the reaction Al(C2H5)(hfac)* → Al(C2H5)* + hfac* on Al-terminated θ-CuAl2(001), hfac: hexafluoroacetylacetonate | harmonic transition-state theory on optB88-vdW//rev-vdW-DF2 (remark: the same calculation in rev-vdW-DF2 missed its lab check on barriers; the surface itself rearranges; no saddle was found on the path) | log10 of the backward rate constant in s⁻¹ (300 °C, per site at unit coverages): 6.0
dissociation of adsorbed C₂H₆ into adsorbed C₂H₅ and H on Mo(110) | harmonic transition-state theory on RPBE//rev-vdW-DF2 | log10 of the backward rate constant in s⁻¹ (300 °C, per site at unit coverages): 3.4 | log10 of the reaction probability per collision from the gas (300 °C): -11.2
bond cleavage in CH₃CHC* yielding CH₂CHC* and H* on the Mo/N-terminated (001) facet of β-phase Mo₂N | harmonic transition-state theory on rev-vdW-DF2 (remark: this method missed its lab check on barriers; the program warned about an electronic state) | log10 of the backward rate constant in s⁻¹ (300 °C, per site at unit coverages): 5.3
elementary step *N₂H₄ → 2 *NH₂ on Rh(111) in the presence of 7.9 preadsorbed NH species per nm², A = 1.01 nm² | harmonic transition-state theory on RPBE//rev-vdW-DF2 (remark: the layer rearranges into a higher form than its reference, and a lower one may exist; the barrier may be too high, as the path starts above the reactants' lowest state) | log10 of the backward rate constant in s⁻¹ (300 °C, per site at unit coverages): 4.8
adsorbed MoF₅ + adsorbed Si → adsorbed MoF₄ + adsorbed SiF on Si-terminated tetragonal MoSi₂(112) | harmonic transition-state theory on rev-vdW-DF2 (remark: this method missed its lab check on barriers; the surface itself rearranges; further bonds break past the saddle) | log10 of the backward rate constant in s⁻¹ (300 °C, per site at unit coverages): 5.2
reaction Ru(PhEt)(chd)* + O* → Ru(cyclo[CH2CHCHCHCHCH])(PhEt)* + OH* on Ru(10-15), PhEt: ethylbenzene, chd: 1,3-cyclohexadiene | harmonic transition-state theory on r²SCAN+rVV10//rev-vdW-DF2 (remark: the same calculation in rev-vdW-DF2 missed its lab check on barriers; the barrier may be far too high, as the path may not begin at the reactant's lowest pose) | log10 of the backward rate constant in s⁻¹ (300 °C, per site at unit coverages): -0.9
AlH(CH₃)₂Cl* + Ti(CH₃)Cl₂* ⟶ Ti(CH₃)₂Cl₂* + AlH(CH₃)Cl* step at the Al-terminated γ-TiAl (110) slab | harmonic transition-state theory on RPBE//rev-vdW-DF2 (remark: close to its periodic image, so may depend on the cell's size; a lower path, on which other bonds change too, may exist; the barrier may be far too high, as the path may not begin at the reactant's lowest pose; only an estimate, as no saddle converged) | log10 of the backward rate constant in s⁻¹ (300 °C, per site at unit coverages): 0.9
elementary step H₂O* + O* → 2OH* on NiSi(111) with mixed Ni/Si termination | harmonic transition-state theory on optB88-vdW//rev-vdW-DF2 (remark: the same calculation in rev-vdW-DF2 missed its lab check on barriers) | log10 of the backward rate constant in s⁻¹ (300 °C, per site at unit coverages): 3.7
surface step HCOOH* + Cl* → HCOO* + HCl* on the (111) face of iridium | harmonic transition-state theory on RPBE//rev-vdW-DF2 (remark: a lower minimum than the products' lies just after the saddle) | log10 of the backward rate constant in s⁻¹ (300 °C, per site at unit coverages): 12.5
dissociation of adsorbed SiCl₂I₂ into SiCl₂I* and I* on Si-terminated TaSi₂(101̄2) | harmonic transition-state theory on optB88-vdW//rev-vdW-DF2 (remark: the same calculation in rev-vdW-DF2 missed its lab check on barriers; the surface itself rearranges) | log10 of the backward rate constant in s⁻¹ (300 °C, per site at unit coverages): -2.2
reaction SiH3SiH2SiH2* → SiH3SiH2* + SiH2* on Si/Ti-terminated C54-TiSi2(131) (axes a < b < c) | harmonic transition-state theory on optB88-vdW//rev-vdW-DF2 (remark: the same calculation in rev-vdW-DF2 missed its lab check on barriers; an adsorbate has partly split; the barrier may be too low, as DFT didn't follow the whole path) | log10 of the backward rate constant in s⁻¹ (300 °C, per site at unit coverages): 1.8